Computed values

With the study of a defect (r²SCAN+rVV10, against HSE06's band edges), we obtain for Ag on Hg's site in MgHgTe2 in R3m a defect formation energy E_f (E_F at midgap, most favorable chemical potentials) of 0.45 eV and a ΔH_f of the defect at E_F = E_VBM + E_g/2 on its energetically preferred site, in its most favorable growth limit of 0.45 eV.
With the study of a defect (r²SCAN+rVV10, against HSE06's band edges), we obtain for an interstitial Ag atom (Ag_i) in Bi3 Sb1 Te6 in R-3m a defect formation energy E_f (E_F at midgap, most favorable chemical potentials) of 0.40 eV and a ΔE_f of the interstitial (E_F at mid-gap, μ of the pure element) of 0.40 eV.
Calculations on Mo on Te's site in BaTe2O6 in Cmcm with the study of a defect (r²SCAN, against HSE06's band edges, with one trapped carrier's self-interaction removed) yield a defect formation energy E_f (E_F at midgap, most favorable chemical potentials) of 1.14 eV and a ΔH_f of the defect at E_F = E_VBM + E_g/2 on its energetically preferred site, in its most favorable growth limit of 1.14 eV.
Calculations on an interstitial H atom (H_i) in γ-tantalum oxynitride with the study of a defect (r²SCAN, against HSE06's band edges) yield a defect formation energy E_f (E_F at midgap, most favorable chemical potentials) of 0.25 eV.
With the study of a defect (r²SCAN+rVV10, against HSE06's band edges), we obtain for Ag on Al's site in In7AlAs8 in F-43m a defect formation energy E_f (E_F at midgap, most favorable chemical potentials) of 1.56 eV and a ΔH_f of the defect at E_F = E_VBM + E_g/2 on its energetically preferred site, in its most favorable growth limit of 1.56 eV.
Calculations on a Ge atom occupying an As lattice site (GeAs) in monoclinic arsenic triselenide with the study of a defect (r²SCAN+rVV10, against HSE06's band edges) yield a defect formation energy E_f (E_F at midgap, most favorable chemical potentials) of 0.65 eV.
With the study of a defect (r²SCAN+rVV10, against HSE06's band edges, with one trapped carrier's self-interaction removed), we obtain for an As atom occupying a Se lattice site (AsSe) in Cd1 Se1 Te4 Zn4 in Imm2 a defect formation energy E_f (E_F at midgap, most favorable chemical potentials) of 0.06 eV and a ΔH_f of the defect at E_F = E_VBM + E_g/2 on its energetically preferred site, in its most favorable growth limit of 0.06 eV.
Calculations on interstitial P in Cd5TeSe4 in P3m1 with the study of a defect (r²SCAN+rVV10, against HSE06's band edges) yield a defect formation energy E_f (E_F at midgap, most favorable chemical potentials) of 2.36 eV and a ΔE_f of the interstitial (E_F at mid-gap, μ of the pure element) of 2.36 eV.
Calculations on a Co atom occupying a Si lattice site (CoSi) in 6H-silicon carbide with the study of a defect (r²SCAN, against HSE06's band edges) yield a defect formation energy E_f (E_F at midgap, most favorable chemical potentials) of 3.77 eV.
Calculations on a Mo atom occupying a Ti lattice site (MoTi) in O20 Sn1 Ti9 in C2/m with the study of a defect (r²SCAN, against HSE06's band edges) yield a defect formation energy E_f (E_F at midgap, most favorable chemical potentials) of -0.98 eV.
Calculations on Mg on In's site in In3GaP4 in P-43m with the study of a defect (r²SCAN, against HSE06's band edges) yield a defect formation energy E_f (E_F at midgap, most favorable chemical potentials) of 0.47 eV.
With the study of a defect (r²SCAN, against HSE06's band edges, with one trapped carrier's self-interaction removed), we obtain for a P atom occupying a S lattice site (PS) in ordered Cd0.8Zn0.2S in R3m a defect formation energy E_f (E_F at midgap, most favorable chemical potentials) of 0.85 eV.
With the study of a defect (r²SCAN, against HSE06's band edges), we obtain for a Ti atom occupying a Sn lattice site (TiSn) in As4 Be1 Sn2 Zn1 in I-4 a defect formation energy E_f (E_F at midgap, most favorable chemical potentials) of 1.10 eV and a ΔH_f of the defect at E_F = E_VBM + E_g/2 on its energetically preferred site, in its most favorable growth limit of 1.10 eV.
Calculations on an Ag atom occupying a Mg lattice site (AgMg) in ordered MgTe0.8Se0.2 in P3m1 with the study of a defect (r²SCAN+rVV10, against HSE06's band edges, with one trapped carrier's self-interaction removed) yield a defect formation energy E_f (E_F at midgap, most favorable chemical potentials) of 0.30 eV.
Calculations on interstitial Be in beta-Si3N4 in P63/m with the study of a defect (r²SCAN, against HSE06's band edges) yield a defect formation energy E_f (E_F at midgap, most favorable chemical potentials) of 5.40 eV and a ΔE_f of the interstitial (E_F at mid-gap, μ of the pure element) of 4.29 eV.
With the study of a defect (r²SCAN+rVV10, against HSE06's band edges), we obtain for a Cr atom occupying an In lattice site (CrIn) in Cd1 In1 P1 S1 in R3m a defect formation energy E_f (E_F at midgap, most favorable chemical potentials) of 1.60 eV.
Calculations on an interstitial H atom (H_i) in diindium pentatelluride(II) in C2/c with the study of a defect (r²SCAN+rVV10, against HSE06's band edges) yield a defect formation energy E_f (E_F at midgap, most favorable chemical potentials) of 1.35 eV.
With the study of a defect (r²SCAN, against HSE06's band edges, with one trapped carrier's self-interaction removed), we obtain for a Zn atom occupying an In lattice site (ZnIn) in bixbyite indium oxide in Ia-3 a defect formation energy E_f (E_F at midgap, most favorable chemical potentials) of 1.90 eV.
Calculations on an Ag atom occupying a Zn lattice site (AgZn) in ordered ZnTe0.5Se0.5 in R3m with the study of a defect (r²SCAN+rVV10, against HSE06's band edges) yield a defect formation energy E_f (E_F at midgap, most favorable chemical potentials) of 0.12 eV and a ΔH_f of the defect at E_F = E_VBM + E_g/2 on its energetically preferred site, in its most favorable growth limit of 0.12 eV.
With the study of a defect (r²SCAN, against HSE06's band edges, with one trapped carrier's self-interaction removed), we obtain for a P atom occupying a S lattice site (PS) in Bi2 O6 S1 in C2/c a defect formation energy E_f (E_F at midgap, most favorable chemical potentials) of -0.26 eV.
With the study of a defect (r²SCAN, against HSE06's band edges, with one trapped carrier's self-interaction removed), we obtain for a Li atom occupying a Zn lattice site (LiZn) in zinc silicate phase II a defect formation energy E_f (E_F at midgap, most favorable chemical potentials) of 0.91 eV.
With the study of a defect (r²SCAN, against HSE06's band edges), we obtain for an interstitial Se atom (Se_i) in Sr2SnO4 (strontium orthostannate) in Cmce a defect formation energy E_f (E_F at midgap, most favorable chemical potentials) of 3.59 eV and a ΔE_f of the interstitial (E_F at mid-gap, μ of the pure element) of 3.08 eV.
Calculations on an In atom occupying a Si lattice site (InSi) in K1 P3 Si2 in C2/c with the study of a defect (r²SCAN, against HSE06's band edges, with one trapped carrier's self-interaction removed) yield a defect formation energy E_f (E_F at midgap, most favorable chemical potentials) of 0.73 eV.
With the study of a defect (r²SCAN, against HSE06's band edges, with one trapped carrier's self-interaction removed), we obtain for a Hg atom occupying a Ga lattice site (HgGa) in Cd1 Cu1 Ga1 S3 in Cm a defect formation energy E_f (E_F at midgap, most favorable chemical potentials) of 0.17 eV and a ΔH_f of the defect at E_F = E_VBM + E_g/2 on its energetically preferred site, in its most favorable growth limit of 0.17 eV.